At the HSE12 level, the (100) face of Ca₂RbCl₅ (Immm) (thickness t = 8.4 Å) shows an E_vac − E_CBM of 1.62 eV.

According to r²SCAN, Rh₂Ba₈AsP (P-1) has a DOS within ~0.4 eV of EF of 0.636 states/eV per atom.

At the PBEsol level, Cd₄MgO₅ (I-4) (remark: doubtful: the gap is so narrow that the bands may be inverted) shows a hole conductivity effective mass (directional harmonic mean) of 0.202 m₀.

At the HISS level, the (010) surface of Mn2TiSe4 (Cm) (3.5 Å film) (remark: doubtful: it includes the strain energy of another functional's geometry) shows a surface energy per unit area of 0.11 J/m2.